First-principles data

## SiGe (#156), neutral germanium self-interstitial, under +1.5% of biaxial strain in the (0001) plane ({111} on the underlying cubic axes), 24-atom cell, Ge-rich
DFT-PBE results
remark: doubtful: it includes the strain energy of another functional's geometry
formation energy: 3.38 eV